Calculated properties

the gas-phase protolysis Ta((CH3)3CN)(N(CH3)2)3 + HCOOH → Ta((CH3)3CN)(N(CH3)2)2(HCOO) + HN(CH3)2 by ωB97X-D3(BJ) => Ta–O internuclear separation for the new bond in the first-listed product 2.15 Å, Mayer bond order between the newly bonded Ta and O atoms in the first product 0.88, charge on Ta in the first product from Hirshfeld population analysis 0.69 e, length of the newly formed H–N bond in the second product 1.01 Å, Mayer bond order of the new H-N bond in the second product 0.98
Ta(CH3O)2(CH3)3 + Al(CH3)3 → Ta(CH3O)(CH3)4 + Al(CH3O)(CH3)2 ligand-exchange transition state in the gas phase, singlet PES by ωB97X-D3(BJ) => bond-breaking Ta···O distance 1.88 Å, Mayer bond index of the breaking Ta···O bond 1.04, bond-breaking Al···C distance 1.96 Å, Mayer bond index of the breaking Al···C bond 1.07, interatomic distance R(Ta-C) of the incipient bond 4.12 Å, Mayer's bond order for the nascent tantalum-carbon bond 0.00
TS2 structure on the Ta–O cleavage pathway of TaO(OH)2-OTaO(OH)2 (a molecular model of Ta2O5) reacting with H3PO4 in water, 6 further explicit waters, etchant at 1 mol/L, a path on which the metal first binds the new group; at this point: H transfer by B3LYP-D4/C-PCM => tantalum–oxygen separation along the bond to the leaving group 2.074 Å, unsigned wavenumber of the imaginary mode 580 cm⁻¹
the second transition state in the aqueous cleavage of the Ta-O bond of TaO(OH)2-OTaO(OH)2 (a cluster model of Ta2O5) by F⁻, 6 further explicit waters, etchant at 1 mol/L, a path on which the metal first binds the new group; at this point: H transfer by B3LYP-D4/C-PCM => tantalum–oxygen separation along the bond to the leaving group 2.045 Å, unsigned wavenumber of the imaginary mode 664 cm⁻¹